{"compound": "amorphous gallium zinc oxide with an atomic Ga:Zn ratio of 1:1", "system": "O atom (neighbours Ga at 1.81 Å (which has 4 O), Zn at 1.98 Å (4 O), Zn at 2.01 Å (4 O); 3.98 Å from the defect) at interstitial H (charge -1; as H on metal; nearest metals Zn at 1.6 Å, Zn at 2.0 Å, Zn at 3.2 Å, Ga at 3.2 Å and Zn at 3.5 Å)", "method": "LAK on r2SCAN geometries", "remark": "such values missed their lab check; a learned potential made the glass; usually not the lowest form at this charge; the sign means little, as η is near 1", "oxygen-17 quadrupolar coupling C_Q [MHz]": -5.22, "electric-field-gradient (EFG) asymmetry η": 0.90}
{"compound": "amorphous In-Ga-Zn-O (In:Ga:Zn = 3:2:1)", "system": "O atom (bonded to 1 In and 2 Ga; 2.83 Å from the defect) at an O vacancy (charge 0; the missing O was bonded to 1 In, 1 Ga and 1 Zn; nearest metals Zn at 1.6 Å, Ga at 1.6 Å, In at 2.2 Å, Ga at 3.2 Å and Ga at 3.7 Å)", "method": "HSE06 on r2SCAN geometries", "remark": "such values missed their lab check; a learned potential made the glass", "oxygen-17 quadrupolar coupling C_Q [MHz]": 5.94}
{"compound": "amorphous In-Ga oxide (In:Ga = 2:1)", "system": "O atom (bonded to 1 In and 2 Ga; to 2 In and 2 Ga without the defect; 2.89 Å from the defect) at an O vacancy (charge 0; the missing O was bonded to 2 In and 1 Ga; nearest metals Ga at 1.5 Å, In at 1.9 Å, In at 2.4 Å, In at 3.2 Å and Ga at 3.3 Å)", "method": "LAK on r2SCAN geometries", "remark": "such values missed their lab check; a learned potential made the glass", "oxygen-17 quadrupolar coupling C_Q [MHz]": 2.68}
{"compound": "amorphous In-Ga oxide (In:Ga = 1:1)", "system": "O atom (neighbours Ga at 2.00 Å (which has 4 O), In at 2.15 Å (5 O), In at 2.24 Å (6 O), In at 2.39 Å (6 O); 2.19 Å from the defect) at an O vacancy (charge +2; the missing O was bonded to 1 In and 3 Ga; nearest metals Ga at 2.2 Å, Ga at 2.3 Å, Ga at 2.3 Å, In at 2.7 Å and Ga at 3.0 Å)", "method": "DFT-r2SCAN", "remark": "such values missed their lab check; a learned potential made the glass", "oxygen-17 quadrupolar coupling C_Q [MHz]": -1.81, "electric-field-gradient (EFG) asymmetry η": 0.59}
{"compound": "amorphous Ga-Zn oxide (Ga:Zn = 2:1)", "system": "O atom (bonded to 2 Ga and 2 Zn; 3.33 Å from the defect) at interstitial H (charge -1; as a hydroxyl; nearest metals Zn at 2.4 Å, Ga at 2.4 Å, Ga at 2.4 Å, Zn at 2.5 Å and Ga at 2.6 Å)", "method": "DFT-r2SCAN", "remark": "such values missed their lab check; a learned potential made the glass; metals trap two of the electrons; includes a lasting rearrangement of the glass", "oxygen-17 quadrupolar coupling C_Q [MHz]": 2.39, "electric-field-gradient (EFG) asymmetry η": 0.21}
{"compound": "low-density a-InGaZnO₄ model with ρ = 5.53 g·cm⁻³", "system": "O atom (bonded to 3 Ga; 3.93 Å from the defect) at an O vacancy holding one H (charge -1; as H on metal; the missing O was bonded to 1 Ga and 2 Zn; nearest metals Zn at 1.2 Å, Zn at 1.8 Å, Ga at 1.9 Å, Zn at 3.3 Å and Ga at 3.8 Å)", "method": "HSE06 on r2SCAN geometries", "remark": "such values missed their lab check; a learned potential made the glass; it may ionize in a larger cell; metals trap two of the electrons, and in HSE06 such forms are almost never as stable as charge +1", "oxygen-17 quadrupolar coupling C_Q [MHz]": 4.25}
{"compound": "amorphous In-Ga-Zn oxide (In:Ga:Zn = 2:3:1)", "system": "O atom (bonded to 2 In and 1 Zn at 1.90 to 2.23 Å), defect-free, quenched sample 5", "method": "DFT-r2SCAN", "remark": "such values missed their lab check; a learned potential made the glass; the sign means little, as η is near 1", "oxygen-17 quadrupolar coupling C_Q [MHz]": 0.90, "electric-field-gradient (EFG) asymmetry η": 0.93}
{"compound": "amorphous indium zinc oxide with an atomic In:Zn ratio of 1:3", "system": "O atom (bonded to 1 In and 3 Zn; 3.95 Å from the defect) at interstitial H (charge +1; as a hydroxyl; nearest metals Zn at 2.3 Å, Zn at 2.4 Å, In at 2.6 Å, In at 2.8 Å and In at 2.9 Å)", "method": "LAK on r2SCAN geometries", "remark": "such values missed their lab check; a learned potential made the glass", "oxygen-17 quadrupolar coupling C_Q [MHz]": 1.86}
{"compound": "amorphous In-Ga-Zn-O (In:Ga:Zn = 10:1:1)", "system": "O atom (bonded to 1 In, 1 Ga and 1 Zn; 3.98 Å from the defect) at an O vacancy (charge +2; the missing O was bonded to 3 In and 1 Zn; nearest metals In at 2.0 Å, Zn at 2.2 Å, In at 2.2 Å, In at 2.9 Å and Zn at 3.1 Å)", "method": "HSE06 on r2SCAN geometries", "remark": "such values missed their lab check; a learned potential made the glass; includes a lasting rearrangement of the glass", "oxygen-17 quadrupolar coupling C_Q [MHz]": 4.80}
{"compound": "amorphous indium gallium oxide with an atomic In:Ga ratio of 1:5", "system": "O atom (bonded to 1 In and 3 Ga; to 1 In and 2 Ga without the defect; 2.64 Å from the defect) at an O vacancy with two H 4.0 and 5.8 Å away (charge +2; as one H on metal and a hydroxyl; the missing O was bonded to 3 Ga; the metals nearest to the vacant site are Ga at 2.1 Å, Ga at 2.2 Å, Ga at 2.6 Å, Ga at 2.8 Å and Ga at 3.0 Å)", "method": "DFT-r2SCAN", "remark": "such values missed their lab check; a learned potential made the glass; includes a lasting rearrangement of the glass", "oxygen-17 quadrupolar coupling C_Q [MHz]": 2.31, "electric-field-gradient (EFG) asymmetry η": 0.49}
{"compound": "amorphous indium zinc oxide with an atomic In:Zn ratio of 2:1", "system": "O atom (bonded to 1 In and 3 Zn; 3.51 Å from the defect) at an O vacancy (charge 0; the missing O was bonded to 3 In; nearest metals In at 1.3 Å, In at 1.7 Å, In at 3.4 Å, Zn at 3.5 Å and In at 3.5 Å)", "method": "DFT-r2SCAN", "remark": "such values missed their lab check; a learned potential made the glass; the structure isn't a minimum in HSE06; it may ionize in a larger cell; includes a lasting rearrangement of the glass", "oxygen-17 quadrupolar coupling C_Q [MHz]": -2.39, "electric-field-gradient (EFG) asymmetry η": 0.53}
{"compound": "amorphous indium zinc oxide with an atomic In:Zn ratio of 5:1", "system": "O atom (bonded to 3 In and 1 Zn; to 4 In without the defect; 2.80 Å from the defect) at an O vacancy (charge +2; the missing O was bonded to 1 In and 2 Zn; nearest metals In at 2.2 Å, Zn at 2.3 Å, Zn at 2.5 Å, In at 3.2 Å and In at 3.7 Å)", "method": "LAK on r2SCAN geometries", "remark": "such values missed their lab check; a learned potential made the glass; the sign means little, as η is near 1", "oxygen-17 quadrupolar coupling C_Q [MHz]": -2.93}
{"compound": "amorphous In2O3", "system": "O atom (bonded to 3 In; to 4 In without the defect; 3.94 Å from the defect) at two interstitial H from a split H2 (charge 0; as one H on metal and a hydroxyl; the metals nearest to either H are In at 1.9 Å, In at 2.1 Å, In at 2.6 Å, In at 2.6 Å and In at 3.1 Å)", "method": "DFT-r2SCAN", "remark": "such values missed their lab check; a learned potential made the glass; includes a lasting rearrangement of the glass", "oxygen-17 quadrupolar coupling C_Q [MHz]": 5.11, "electric-field-gradient (EFG) asymmetry η": 0.59}
{"compound": "amorphous indium zinc oxide with an atomic In:Zn ratio of 1:2", "system": "O atom (bonded to 2 In and 1 Zn; 3.33 Å from the defect) at interstitial H (charge -1; as a hydroxyl; nearest metals Zn at 2.4 Å, Zn at 2.5 Å, In at 2.9 Å, Zn at 3.0 Å and In at 3.1 Å)", "method": "LAK on r2SCAN geometries", "remark": "such values missed their lab check; a learned potential made the glass; it may ionize in a larger cell; metals trap two of the electrons, and in HSE06 such forms are almost never as stable as charge +1; includes a lasting rearrangement of the glass", "oxygen-17 quadrupolar coupling C_Q [MHz]": 1.20}
{"compound": "Ga₂O₃ (amorphous)", "system": "O atom (bonded to 3 Ga; 2.66 Å from the defect) at an O vacancy (charge 0; the missing O was bonded to 3 Ga; nearest metals Ga at 1.7 Å, Ga at 1.7 Å, Ga at 2.1 Å, Ga at 3.1 Å and Ga at 3.2 Å)", "method": "LAK on r2SCAN geometries", "remark": "such values missed their lab check; a learned potential made the glass; the sign means little, as η is near 1", "oxygen-17 quadrupolar coupling C_Q [MHz]": 4.50}
{"compound": "amorphous In-Ga-Zn oxide (In:Ga:Zn = 1:4:1)", "system": "O atom (bonded to 2 In, 1 Ga and 1 Zn; 3.59 Å from the defect) at interstitial H (charge -1; as H on metal; nearest metals Ga at 1.6 Å, Zn at 2.4 Å, Ga at 2.8 Å, Zn at 2.9 Å and Ga at 3.0 Å)", "method": "DFT-r2SCAN", "remark": "such values missed their lab check; a learned potential made the glass; usually not the lowest form at this charge", "oxygen-17 quadrupolar coupling C_Q [MHz]": 2.03, "electric-field-gradient (EFG) asymmetry η": 0.76}
{"compound": "amorphous In-Ga oxide (In:Ga = 1:2)", "system": "O atom (bonded to 2 In and 2 Ga; 2.75 Å from the defect) at an O vacancy holding two H (charge 0; as two H on metals; the missing O was bonded to 3 Ga; nearest metals Ga at 1.9 Å, Ga at 2.3 Å, Ga at 2.7 Å, Ga at 3.0 Å and Ga at 3.3 Å)", "method": "LAK on r2SCAN geometries", "remark": "such values missed their lab check; a learned potential made the glass; includes a lasting rearrangement of the glass", "oxygen-17 quadrupolar coupling C_Q [MHz]": -1.46}
{"compound": "amorphous indium zinc oxide with an atomic In:Zn ratio of 1:5", "system": "O atom (bonded to 4 Zn at 1.97 to 2.00 Å), defect-free, melt-quenched sample 5", "method": "HSE06 on r2SCAN geometries", "remark": "such values missed their lab check; a learned potential made the glass; the sign means little, as η is near 1", "oxygen-17 quadrupolar coupling C_Q [MHz]": 2.18}
{"compound": "amorphous gallium zinc oxide with an atomic Ga:Zn ratio of 1:2", "system": "O atom (bonded to 1 Ga and 2 Zn; to 2 Ga and 2 Zn without the defect; 3.40 Å from the defect) at an O vacancy (charge 0; the missing O was bonded to 2 Ga and 1 Zn; nearest metals Zn at 1.5 Å, Ga at 1.9 Å, Ga at 2.4 Å, Zn at 3.2 Å and Zn at 3.4 Å)", "method": "HSE06 on r2SCAN geometries", "remark": "such values missed their lab check; a learned potential made the glass", "oxygen-17 quadrupolar coupling C_Q [MHz]": 3.54}
{"compound": "amorphous In-Ga-Zn-O (In:Ga:Zn = 1:2:1)", "system": "O atom (neighbours Ga at 1.75 Å (which has 3 O), Zn at 1.98 Å (4 O), In at 2.25 Å (6 O); 3.41 Å from the defect) at an O vacancy (charge +2; the missing O was bonded to 2 In and 1 Ga; nearest metals Ga at 2.4 Å, In at 2.4 Å, In at 2.4 Å, Zn at 3.0 Å and In at 3.6 Å)", "method": "HSE06 on r2SCAN geometries", "remark": "such values missed their lab check; a learned potential made the glass", "oxygen-17 quadrupolar coupling C_Q [MHz]": -5.30, "electric-field-gradient (EFG) asymmetry η": 0.85}
{"compound": "amorphous In-Ga-Zn oxide (In:Ga:Zn = 2:1:3)", "system": "O atom (bonded to 1 In and 3 Zn; 3.41 Å from the defect) at an O vacancy holding one H (charge +1; as H on metal; the missing O was bonded to 2 In and 2 Zn; nearest metals Zn at 2.0 Å, In at 2.1 Å, In at 2.4 Å, Zn at 2.5 Å and Zn at 3.5 Å)", "method": "HSE06 on r2SCAN geometries", "remark": "such values missed their lab check; a learned potential made the glass", "oxygen-17 quadrupolar coupling C_Q [MHz]": 1.79}
{"compound": "amorphous In-Ga-Zn-O (In:Ga:Zn = 1:3:6)", "system": "O atom (bonded to 3 Ga; to 3 Ga and 1 Zn without the defect; 2.32 Å from the defect) at an O vacancy holding one H (charge +1; as H on metal; the missing O was bonded to 1 Ga and 3 Zn; nearest metals Zn at 1.6 Å, Ga at 2.3 Å, Zn at 2.5 Å, Ga at 3.0 Å and Zn at 3.2 Å)", "method": "LAK on r2SCAN geometries", "remark": "such values missed their lab check; a learned potential made the glass", "oxygen-17 quadrupolar coupling C_Q [MHz]": 5.53}
{"compound": "amorphous In-Ga-Zn oxide (In:Ga:Zn = 1:1:2)", "system": "O atom (bonded to 2 In, 1 Ga and 1 Zn; 2.92 Å from the defect) at interstitial H (charge -1; as H on metal; nearest metals Zn at 1.8 Å, Zn at 1.8 Å, Zn at 2.5 Å, Zn at 2.7 Å and In at 3.0 Å)", "method": "DFT-r2SCAN", "remark": "such values missed their lab check; a learned potential made the glass; usually not the lowest form at this charge", "oxygen-17 quadrupolar coupling C_Q [MHz]": 2.77, "electric-field-gradient (EFG) asymmetry η": 0.38}
{"compound": "amorphous gallium zinc oxide with an atomic Ga:Zn ratio of 1:5", "system": "O atom (bonded to 4 Zn; 3.64 Å from the defect) at an O vacancy (charge +2; the missing O was bonded to 1 Ga and 2 Zn; nearest metals Ga at 2.4 Å, Zn at 2.7 Å, Zn at 2.7 Å, Zn at 2.7 Å and Zn at 2.8 Å)", "method": "HSE06 on r2SCAN geometries", "remark": "such values missed their lab check; a learned potential made the glass", "oxygen-17 quadrupolar coupling C_Q [MHz]": -1.72}